First-principles data

[r2SCAN+rVV10] Bi2IrO5 (space group P1): mass per unit volume = 10.56 g cm⁻³, energy above the convex hull of competing phases = 45 meV per atom, E_coh = 4.54 eV atom⁻¹, Fermi-level density of states = 0.28 per eV per atom
[DFT-r2SCAN] HfMo2Mn (space group #1): largest atomic magnetic moment = 3.91 μ_B, magnetization = 0.00 T, Fermi-level spin polarization magnitude = 0.00 %, energy gain of the FM state over the most stable alternative spin configuration = -180 meV per magnetic atom
[DFT-r2SCAN] Ti5GeSb2 (space group #140): exothermicity of the H2 uptake reaction = 0.94 eV per molecule, first-step H2 uptake by mass = 0.24 %
[DFT-r2SCAN] BaNi (space group #194): formation energy = 0.0 eV atom⁻¹
[DFT-r2SCAN] Sr3Sc3Sb4 (space group #8): mass per unit volume = 4.62 g cm⁻³, energy above the convex hull of competing phases = 110 meV per atom, E_coh = 3.79 eV atom⁻¹, Fermi-level density of states = 0.44 per eV per atom
[a learned potential, on a structure that the potential relaxed and DFT didn't] KSrAs (space group #129): volume of the MLFF-optimized structure without DFT optimization = 37.38 Å^3/atom, MLIP formation energy (MLIP-relaxed structure, no DFT relaxation) = -0.898 eV atom⁻¹, MLIP energy above competing phases (MLIP-relaxed structure, no DFT relaxation) = 51 meV per atom
[DFT-PBEsol] ThMg2CrC2N2 (space group #194): mass per unit volume = 6.55 g cm⁻³, energy above the convex hull of competing phases = 256 meV per atom, Fermi-level density of states = 0.10 per eV per atom
[DFT-r2SCAN] Mg2WFe (space group #129): formation energy = 0.1 eV atom⁻¹
[DFT-r2SCAN] SrGa2GeN4 (space group #29): magnetic moment = 0.0 μB/atom
[DFT-r2SCAN] Ni3GaAl3 (space group #230): atomic volume = 13 Å^3/atom
[DFT-r2SCAN] LaSc3Si3 (space group #9) (remark: the magnetic order is undecided): largest atomic magnetic moment = 0.11 μ_B, Fermi-level spin polarization magnitude = 12 %, energy gain of the FM state over the most stable alternative spin configuration = 2 meV per magnetic atom
[DFT-r2SCAN] ZrTaN3 (space group Cmcm): calculated bandgap energy = 0.0 eV
[DFT-r2SCAN] orthorhombic silicon disulfide: mass per unit volume = 1.92 g cm⁻³, energy above the convex hull of competing phases = -440 meV per atom, E_coh = 4.28 eV atom⁻¹; vs measured: density 2.04 g/cm³ (orthorhombic), cohesive energy 4.21 eV per atom (heats of formation)
[PBEsol+DMFT at 600 K, paramagnetic] NiO (space group Fm-3m), double counting: following, bands: pbesol, kelvin: 600: DMFT band gap in the paramagnetic phase = 4.4 eV, largest long-lived local moment along one axis in paramagnetic DMFT = 1.88 μ_B, largest single-axis instantaneous local moment from dynamical mean-field theory = 1.91 μ_B; vs measured: NiO (NaCl type, Fm-3m): band gap 4.0 eV
[DFT-r2SCAN] MnIrBe2 (space group #225): bulk elastic modulus = 188 GPa
[r2SCAN+DMFT at 600 K with no U on the anions] MgVO3 (space group #74), double counting: following, bands: r2scan, kelvin: 600: magnetic-ion share of the DMFT DOS at the gap edge where that share is smaller (0 if gapless or if a wide band sets the gap) = 79 %